DFT (PBEsol) gives neutral Bi_Sc in a sheet of ScGeBiTe4 (28-atom cell) (remark: doubtful) an electron affinity of 4.67 eV.
DFT-LDA gives a 2D sheet of In2SeS [R3m, #160] (1 layer) (remark: doubtful) an electron affinity of 4.76 eV.
revPBE+D3(BJ) predicts that the (11-20) surface of InGaNAs [P3m1] (5.6 Å film) has an electron affinity of 4.42 eV.
HSE06@PBE predicts that the (010) surface of GaAlP2 [Pmc21] (6.7 Å film) has an electron affinity of 3.44 eV.
DFT (PBEsol) gives the (010) facet of InGa4P5 [Cm, #8] (7.8 Å film) an electron affinity of 4.17 eV.
LAK predicts that the (010) facet of monoclinic lithium metaborate (4.4 Å film) has an electron affinity of 1.88 eV.
HSE06@PBE gives the (100) surface of ZnSnO3 [C2/m] (10.4 Å film) an electron affinity of 4.93 eV.
DFT (PBEsol) predicts that the (010) surface of CaF2 [Pmc21] (8.3 Å film) has an electron affinity of 2.02 eV.
optB88-vdW predicts that the (001) surface of InScO3 [C2/m] (6.6 Å film) has an electron affinity of 4.21 eV.
rev-vdW-DF2 gives a 2D sheet of boron arsenide [P6_3/mmc, #194] (2 layers) an electron affinity of 4.81 eV.
rVV10 predicts that a 2D sheet of boron nitride [P-6m2, #187] (3 layers) has an electron affinity of 1.44 eV. Experimentally, BN (cubic, F-43m) has an electron affinity of -0.3 eV.
r2SCAN meta-GGA gives the (10-10) facet of InGa5P3As3 [P31m, #157] (12.0 Å film) an electron affinity of 3.87 eV.
DFT-LDA predicts that the (110) facet of α-copper indium diselenide (8.2 Å film) has an electron affinity of 4.54 eV. In the lab, CuInSe2 (I-42d) shows an electron affinity of 4.58 eV.
HSE06@PBE predicts that the (0001) surface of corundum-type In2O3 [R-3c] (9.8 Å film) has an electron affinity of 4.68 eV. Experiment gives In2O3 (Ia-3) an electron affinity of 4.45 eV.
HSE06 hybrid DFT gives a 2D sheet of SnSSe [C2/m, #12] (2 layers) an electron affinity of 5.08 eV.
PW91 gives the (100) facet of boron thiophosphate [I-4, #82] (10.6 Å film) an electron affinity of 3.44 eV.
r2SCAN meta-GGA gives the (100) facet of Ga3Al2Sb5 [Imm2, #44] (4.3 Å film) an electron affinity of 3.77 eV.
LAK predicts that a 2D sheet of WMoTeSe3 (remark: doubtful) has an electron affinity of 3.35 eV.
DFT-LDA predicts that the (110) facet of Cd2SSe [P4/mmm, #123] (5.5 Å film) has an electron affinity of 4.91 eV.
HSE06@PBE predicts that the (001) facet of SnSi3 [Cmcm, #63] (8.0 Å film, hydrogen-capped) has an electron affinity of 3.23 eV.
DFT (PBEsol) gives the (110) facet of silica [I-4, #82] (18.8 Å film) an electron affinity of 4.44 eV. Measurements on SiO2 (amorphous) find an electron affinity of 0.9 eV (298 K).
r2SCAN meta-GGA gives the (110) facet of half-Heusler ZrCoBi (11.0 Å film) an electron affinity of 3.80 eV.
r²SCAN+D3(BJ) predicts that a sheet of HfSSe [C2/m] (1 layer) has an electron affinity of 5.09 eV.
DFT-LDA gives a 2D sheet of BiSbSe2Te [R3m, #160] (2 layers) (remark: doubtful) an electron affinity of 5.51 eV.
HSE06@PBE predicts that the (11-20) facet of PbSnSTe [R3m, #160] (8.8 Å film) has an electron affinity of 3.43 eV.
DFT (PBE) predicts that the (100) facet of GaAlN2 [Pmn2_1, #31] (9.4 Å film) has an electron affinity of 3.40 eV.
r²SCAN+D3(BJ) gives a 2D sheet of TiSn2S3Se3 [R3, #146] (3 layers) (remark: doubtful) an electron affinity of 6.18 eV.
HSE06 hybrid DFT gives the (100) surface of YTaO4 [I-4m2] (6.0 Å film) an electron affinity of 3.57 eV.
DFT (PBE) predicts that Te_Se in a sheet of InGaSSe (1 in 9) (remark: doubtful) has an electron affinity of 4.74 eV.
DFT (PBEsol) gives the (11-20) facet of InScN2 [P3m1, #156] (5.3 Å film) an electron affinity of 3.55 eV.
r2SCAN meta-GGA predicts that the (11-20) facet of ScInAl2N4 [P3m1, #156] (5.0 Å film) has an electron affinity of 3.34 eV.
r²SCAN+rVV10 gives the (101) facet of thallium indium diselenide [I4/mcm, #140] (7.6 Å film) an electron affinity of 3.55 eV.